Computed values

compound & system & method & Sn–OH bond length [Å] & shortest bond distance between tin and an aqua ligand [Å] & maximum Sn–O distance to coordinated water [Å] \\
\hline
Sn(OH)2(H2O)4²⁺ (aq) & singlet with an octahedral ligand arrangement & B3LYP-D4/C-PCM with no outer waters & 1.969 & 2.165 & 2.193 \\
[Sn(OH)(H2O)5]³⁺(aq) & singlet with an octahedral ligand arrangement & B3LYP-D4/C-PCM with no outer waters & 1.958 & 2.124 & 2.139 \\